Computed values

prereaction complex for the ligand exchange Zn(C₂H₅)₂(g) + AlI₃(g) → Zn(C₂H₅)I(g) + Al(C₂H₅)I₂(g), spin singlet / ωB97M-V//ωB97X-D3(BJ) (remark: not checked against measurements) / enthalpy relative to the separated reactants at 298 K: -38.2 kJ/mol